## NiCu4Al5 [P4/mmm]
LDA results
remark: doubtful: it includes the strain energy of another functional's geometry
energy of formation: -0.30 eV per atom

## monoclinic Mg<sub>3</sub>Sc<sub>2</sub>SiO<sub>8</sub> [Cm, no. 8]
r²SCAN results
energy of formation: -3.28 eV per atom

## hexagonal LiBa<sub>2</sub>CuP<sub>2</sub> [P-6m2, no. 187]
HSE results
energy of formation: -0.95 eV per atom

## CoNiZn2 [Fm-3m]
r²SCAN results
remark: doubtful: it includes the strain energy of another functional's geometry
energy of formation: -0.07 eV per atom

## tetragonal CuIn<sub>5</sub> [I4/mcm, no. 140]
r2SCAN+SOC results
remark: doubtful: it includes the strain energy of another functional's geometry
energy of formation: 0.02 eV per atom

## orthorhombic ordered Cs<sub>1.5</sub>Rb<sub>0.5</sub>GeCl<sub>3</sub>Br [Amm2, no. 38]
PET-OMAD-S (machine-learned potential) results
energy of formation: -1.53 eV per atom

## monoclinic ScAgTiSeS<sub>3</sub> [C2/m, no. 12]
HSE results
remark: doubtful: it includes the strain energy of another functional's geometry
energy of formation: -1.38 eV per atom

## Sc4BBrCl4 [C2/m]
GGA-PBEsol results
energy of formation: -1.70 eV per atom

## BaSiF6 [R-3m]
HSE results
energy of formation: -3.71 eV per atom
measured: formation enthalpy -705.6 kcal/mol (298 K)

## orthorhombic MgCuSiO<sub>4</sub> [Imma, no. 74]
HSE results
remark: doubtful: it includes the strain energy of another functional's geometry
energy of formation: -2.17 eV per atom

## monoclinic MoReS<sub>2</sub>Se<sub>2</sub> [Pm, no. 6]
LDA results
remark: doubtful: it includes the strain energy of another functional's geometry
energy of formation: -0.62 eV per atom

## hexagonal Pd<sub>3</sub>Ga [P6<sub>3</sub>/mmc, no. 194]
PET-MAD-S 1.6 (machine-learned potential) results
energy of formation: -0.47 eV per atom

## monoclinic ScSb<sub>3</sub>Se<sub>4</sub>Te<sub>2</sub> [Cm, no. 8]
rev-vdW-DF2 results
energy of formation: -0.58 eV per atom

## orthorhombic ordered Ga<sub>0.6</sub>Al<sub>0.4</sub>P [Imm2, no. 44]
MACE-MPA-0 (machine-learned potential) results
energy of formation: -0.51 eV per atom

## Ba3La3YO9 [R3]
r²SCAN results
energy of formation: -3.38 eV per atom

## monoclinic ScPd<sub>6</sub>Ga<sub>2</sub> [C2/m, no. 12]
GGA-PBEsol results
energy of formation: -0.67 eV per atom